## loss of one H atom from adsorbed HCHO to the Rh(111) surface, leaving HCO* and H*, at a CH₂CHCH₂ precoverage of 3.0 per nm², supercell area of 1.01 nm²
harmonic transition-state theory on RPBE//rev-vdW-DF2 results
lg(k_fwd/s⁻¹) at 200 °C: 13.0
lg(k_fwd/s⁻¹) at 300 °C: 13.1
lg(k_fwd/s⁻¹) at 400 °C: 13.1
log10 of the reverse rate constant in s⁻¹ at 300 °C, per site at unit coverages: 7.3